low-density amorphous InGaZnO₄ (5.24 g/cm³), O atom (bonded to 2 In and 1 Ga at 1.83 to 2.13 Å) (the lower in coupling of 2 such), melt-quench model no. 1, without defects
functional: r2SCAN
remark: such values missed their lab check; a learned potential made the glass
¹⁷O C_Q: 4.24 MHz
asymmetry parameter η of the electric field gradient tensor: 0.86

amorphous Si3N4 with 4.3 NH2 and 4.3 NH per nm², tricarbonyl(trimethylenemethane)ruthenium adsorbed on a full inhibitor layer of benzotriazole (bound by benzotriazole + NH2* → C6H4N3* + NH3; 3.4 per nm²), 1.16 nm² cell
functional: ωB97M-V//r2SCAN+rVV10
remark: not checked against measurements; one patch of a glass that a learned potential made; the slab has a lower form
ΔE_ads for the molecularly adsorbed state (negative = stable): -0.68 eV

OH-terminated amorphous SiO₂ (4.1 OH nm⁻²), reaction O-H* + MoOCl4 → O-MoOCl3* + HCl at a full inhibitor layer of bis(dimethylamino)dimethylsilane (bound by SiMe2(NMe2)2 + H* → SiC4H12N* + C2H7N; 2.1 per nm²), 1.45 nm² supercell, gas pressure 10 Pa
functional: transition-state theory on r2SCAN+rVV10
remark: not checked against measurements; one patch of a glass that a learned potential made; the adsorbed precursor is ionized, so this holds only at about one per cell; the slab has a lower form; with estimated vibrations
Arrhenius Ea of the reaction from the adsorbed state at 400 °C: 1.01 eV
log10 A (s⁻¹), reaction from the adsorbed state, 400 °C: 11.8
log10 of the forward rate constant from the adsorbed state (s⁻¹) at 400 °C: 4.2

clean Ru(0001) surface, RuO4 adsorbed on a full inhibitor layer of methanethiol (bound by MeSH → CH3S* + ½ H2; 6.3 per nm²), 1.57 nm² supercell, gas pressure 10 Pa
functional: transition-state theory on rev-vdW-DF2//r2SCAN+rVV10
remark: not checked against measurements; the adsorbed precursor is ionized, so this holds only at about one per cell; with estimated vibrations
log10(θ) at adsorption-desorption equilibrium for the intact molecule, 250 °C, reactions ignored: -0.3